Computed values

cubic Cd₃Sb₂ (Pn3̄m) by PET-OMat-S (machine-learned potential) => modulus of rigidity (Hill average) 2.45 GPa, Hill-averaged Young's modulus 7.21 GPa, C11 41.96 GPa, C12 38.67 GPa, C44 3.20 GPa
β-InSe by PBE+D3(BJ) => modulus of rigidity (Hill average) 13.79 GPa, Hill-averaged Young's modulus 35.25 GPa, C11 61.78 GPa, C12 20.67 GPa, C13 11.86 GPa
tetragonal Ga₇AlSb₈ (P4̄m2) by PET-OMat-S (machine-learned potential) => modulus of rigidity (Hill average) 29.63 GPa, Hill-averaged Young's modulus 73.18 GPa, C11 90.56 GPa, C12 15.75 GPa, C13 32.05 GPa, C33 73.52 GPa
trigonal SnSi₂CGe₂ (P3m1) by PBEsol => modulus of rigidity (Hill average) 57.53 GPa, Hill-averaged Young's modulus 142.2 GPa, C11 172.6 GPa, C12 53.45 GPa, C13 37.91 GPa, C33 203.5 GPa
fcc Mo by EAM (force field) (remark: doubtful: the cell is unstable against strain in DFT) => modulus of rigidity (Hill average) 53.40 GPa, Hill-averaged Young's modulus 141.4 GPa, C11 174.8 GPa, C12 113.8 GPa, C44 77.70 GPa, Hill-averaged Poisson ratio 0.324 [experiment: Mo (Im-3m): Young's modulus 329 GPa (fibre); Mo (bcc, Im-3m): shear modulus 116 GPa, Poisson's ratio 0.293]
Mg2SnSiN4 (I-4) by PET-OMat-S+D3(BJ) (machine-learned potential) => modulus of rigidity (Hill average) 76.62 GPa, Hill-averaged Young's modulus 196.3 GPa, C11 227.7 GPa, C12 100.6 GPa, C13 126.9 GPa, C33 180.3 GPa
monoclinic PdCo₃Ge₂Si₂ (Pm) by MACE-MPA-0 (machine-learned potential) => modulus of rigidity (Hill average) 71.73 GPa, Hill-averaged Young's modulus 187.7 GPa, Hill-averaged Poisson ratio 0.308, longitudinal wave velocity of the polycrystalline aggregate 5.826 km s⁻¹, speed of sound (shear waves, polycrystal) 3.066 km s⁻¹, Debye temperature derived from elastic moduli 432.1 K
monoclinic TaVN₂ (Cm) by MACE-MPA-0 (machine-learned potential) (remark: doubtful: it relaxed to a cell whose proportions differ from the given one's by over 8%) => modulus of rigidity (Hill average) 33.51 GPa, Hill-averaged Young's modulus 92.82 GPa, Hill-averaged Poisson ratio 0.385, longitudinal wave velocity of the polycrystalline aggregate 4.364 km s⁻¹, speed of sound (shear waves, polycrystal) 1.889 km s⁻¹, Debye temperature derived from elastic moduli 281.6 K
rhombohedral RuBiFe₂O₆ (R3) by MACE-MPA-0 (machine-learned potential) => modulus of rigidity (Hill average) 35.76 GPa, Hill-averaged Young's modulus 96.83 GPa, C11 176.7 GPa, C12 94.35 GPa, C13 83.81 GPa, C33 132.7 GPa
diamond-cubic Ge (Fd3̄m) by PET-OMAD-S (machine-learned potential) => modulus of rigidity (Hill average) 39.38 GPa, Hill-averaged Young's modulus 98.08 GPa, C11 102.0 GPa, C12 45.31 GPa, C44 49.06 GPa, Hill-averaged Poisson ratio 0.245 [experiment: shear modulus 53 GPa, Young's modulus 141 GPa (orientation average), C11 126 GPa (diamond, 300 K), C12 48.3 GPa (single crystal, 298 K, adiabatic), C44 67 GPa (single crystal, 293 K, ultrasonic), Poisson's ratio 0.28]
tetragonal CdZnSe₂ (P4̄m2) by Stillinger-Weber (force field) => modulus of rigidity (Hill average) 29.46 GPa, Hill-averaged Young's modulus 75.84 GPa, C11 110.4 GPa, C12 31.61 GPa, C13 40.90 GPa, C33 87.85 GPa
tetragonal SnCSi₆ (P4̄2m) by PBE (remark: doubtful) => modulus of rigidity (Hill average) 45.63 GPa, Hill-averaged Young's modulus 117.1 GPa, C11 143.9 GPa, C12 70.83 GPa, C13 61.13 GPa, C33 139.0 GPa